DFT results

When B on Si's site next to interstitial Co in diamond cubic Si in Fd-3m (charge 0, spin 1, about C3v symmetry, nucleus: Si with 4 Si at 2.35 to 2.36 Å, 4.54 Å from the atom with the most spin, mean of 3 alike) is calculated with DD-PBE0 on HSE06 geometries, the net spin on the atom (in its Voronoi cell) is 0.008 electrons.